Simulation summary

Compound, System, Theory, Remark, Result
"thermal ALD of RuAl on Al-terminated RuAl(100) from RuF5, then Al(N(CH3)2)3, then H2", "doses: 10 Pa for 2 s then 100 Pa for 10 s then 100 Pa for 10 s, with 5 s purges", a mean-field microkinetic model on r2SCAN+rVV10//rev-vdW-DF2 (worse than guessing on published processes), "this model missed its lab check; saturation is unsure, as dense layers rebuild the surface; no growth of RuAl, with solid AlF3 favoured; that may be false, as this functional puts deposition too far uphill; the co-reactant alone keeps depositing its own metal", net Al deposition per ALD cycle at 300 °C 0.00 atoms/nm²; net Ru deposition per ALD cycle at 300 °C 0.00 atoms/nm²
Ti(CH3CH(CH3)O)4/AlI3/H2 thermal ALD of Al3Ti on Al-terminated Al3Ti(110), "doses: 10 Pa for 2 s then 100 Pa for 10 s then 100 Pa for 10 s, with 5 s purges", a mean-field microkinetic model on r2SCAN+rVV10//rev-vdW-DF2 (worse than guessing on published processes), "this model missed its lab check; the model has no sink for the precursor's carbon, so any that stays limits growth; saturation is unsure, as dense layers rebuild the surface; etching, with solid Al2O3 favoured; that may be false, as this functional puts deposition too far uphill", net Al deposition per ALD cycle at 400 °C -0.63 atoms/nm²; net Ti deposition per ALD cycle at 400 °C -0.21 atoms/nm²
"thermal ALD of TiAl on Al-terminated γ-TiAl(110) from Ti(CH3)Cl3, then Al(CH3)3, then H2", "doses: 10 Pa for 2 s then 100 Pa for 10 s then 100 Pa for 10 s, with 5 s purges", a mean-field microkinetic model on RPBE//rev-vdW-DF2 (worse than guessing on published processes), "this model missed its lab check; growth from the precursor alone may be false; the model has no sink for the precursor's carbon, so any that stays limits growth; saturation is unsure, as dense layers rebuild the surface; no growth of TiAl, with solid C favoured; that may be false, as this functional puts deposition too far uphill; the co-reactant alone keeps depositing its own metal; the precursor alone deposits more if its residues can form a compound; not yet steady", net Al deposition per ALD cycle at 300 °C 0.075 atoms/nm²; net Ti deposition per ALD cycle at 300 °C 0.00 atoms/nm²
"thermal-mode ALD of CoAl, step 1 CoCl2, step 2 AlH(CH3)2, on the CoAl(110) growth surface with both Al and Co in the terminating layer", "doses: 10 Pa for 2 s then 100 Pa for 10 s, with 5 s purges", a mean-field microkinetic model on optB88-vdW//rev-vdW-DF2 (worse than guessing on published processes), "this model missed its lab check; growth from the precursor alone may be false; the cycles deposit an excess of the co-reactant's metal, off the film's composition, with solid C favoured; the amount may depend on the film's assumed reach; the co-reactant alone keeps depositing its own metal", net Al deposition per ALD cycle at 300 °C 46 atoms/nm²; net Co deposition per ALD cycle at 300 °C 10 atoms/nm²; net Al deposition per ALD cycle at 400 °C 360 atoms/nm²; net Co deposition per ALD cycle at 400 °C 12 atoms/nm²
"thermal ALD of Al3Sc on Al/Sc-terminated Al3Sc(111) from Sc(Me-amd)Cp2, then AlCl3, then H2", "doses: 10 Pa for 2 s then 100 Pa for 10 s then 100 Pa for 10 s, with 5 s purges, Me-amd: N,N'-dimethylacetamidinate", a mean-field microkinetic model on optB88-vdW//rev-vdW-DF2 (worse than guessing on published processes), "this model missed its lab check; the model has no sink for the precursor's carbon, so any that stays limits growth; saturation is unsure, as dense layers rebuild the surface; no growth of Al3Sc, with solid ScN favoured; that may be false, as this functional puts deposition too far uphill; not yet steady", net Al deposition per ALD cycle at 200 °C -0.080 atoms/nm²; net Sc deposition per ALD cycle at 200 °C -0.026 atoms/nm²
"thermal ALD of CuAl2 on Al-terminated θ-CuAl2(001) from [CuI]3, then Al(N(CH3)2)3, then H2", "doses: 10 Pa for 2 s then 100 Pa for 10 s then 100 Pa for 10 s, with 5 s purges", a mean-field microkinetic model on rev-vdW-DF2 (worse than guessing on published processes), "this model missed its lab check; growth from the precursor alone may be false; saturation is unsure, as dense layers rebuild the surface; by-products leave only because the model's crowding weakens their binding; unlimited, CVD-like growth from an endless supply of gas, off the film's composition, with solid C favoured; the amount may depend on the film's assumed reach", net Al deposition per ALD cycle at 200 °C 18 atoms/nm²; net Cu deposition per ALD cycle at 200 °C 22 atoms/nm²
thermal ALD of NiAl on Al/Ni-terminated NiAl(110) using Ni(acac)2 followed by AlH(CH3)2, "doses: 10 Pa for 2 s then 100 Pa for 10 s, with 5 s purges, acac: acetylacetonate", a mean-field microkinetic model on rev-vdW-DF2 (worse than guessing on published processes), "this model missed its lab check; the model has no sink for the precursor's carbon, so any that stays limits growth; saturation is unsure, as dense layers rebuild the surface; no growth of NiAl, with solid C favoured; that may be false, as this functional puts deposition too far uphill; not yet steady", net Al deposition per ALD cycle at 200 °C 0.064 atoms/nm²; net Ni deposition per ALD cycle at 200 °C 0.015 atoms/nm²
"AB-type thermal ALD process for Al3Ta (A = Ta(CH3)3Cl2, B = AlH3(N(CH3)3)) on Al3Ta(110) with Al termination", "doses: 10 Pa for 2 s then 100 Pa for 10 s, with 5 s purges", a mean-field microkinetic model on optB88-vdW//rev-vdW-DF2 (worse than guessing on published processes), "this model missed its lab check; growth from the precursor alone may be false; the model has no sink for the precursor's carbon, so any that stays limits growth; some by-products' volatility is assumed; saturation is unsure, as dense layers rebuild the surface; the cycles deposit an excess of the co-reactant's metal, off the film's composition; the amount may depend on the film's assumed reach; the co-reactant alone keeps depositing its own metal", net Al deposition per ALD cycle at 300 °C 21000 atoms/nm²; net Ta deposition per ALD cycle at 300 °C 4.2 atoms/nm²; net Al deposition per ALD cycle at 400 °C 300000 atoms/nm²; net Ta deposition per ALD cycle at 400 °C 14 atoms/nm²
"thermal ALD of IrAl on Al/Ir-terminated IrAl(110) from Ir(CH2CHCH2)(CO)3, then AlH3(N(CH3)3)", "doses: 10 Pa for 2 s then 100 Pa for 10 s, with 5 s purges", a mean-field microkinetic model on rev-vdW-DF2 (worse than guessing on published processes), "this model missed its lab check; growth from the precursor alone may be false; the model has no sink for the precursor's carbon, so any that stays limits growth; by-products leave only because the model's crowding weakens their binding; the cycles deposit an excess of the co-reactant's metal, with solid C favoured; the co-reactant alone keeps depositing its own metal", net Al deposition per ALD cycle at 200 °C 1400 atoms/nm²; net Ir deposition per ALD cycle at 200 °C 0.13 atoms/nm²
"thermal-mode ALD of RhAl, step 1 RhF6, step 2 Al(C2H5)3, on the RhAl(110) growth surface with both Al and Rh in the terminating layer", "doses: 10 Pa for 2 s then 100 Pa for 10 s, with 5 s purges", a mean-field microkinetic model on r2SCAN+rVV10//rev-vdW-DF2 (worse than guessing on published processes), "this model missed its lab check; saturation is unsure, as dense layers rebuild the surface; no growth of RhAl, with solid AlF3 favoured; that may be false, as this functional puts deposition too far uphill", net Al deposition per ALD cycle at 100 °C 0.00 atoms/nm²; net Rh deposition per ALD cycle at 100 °C 0.00 atoms/nm²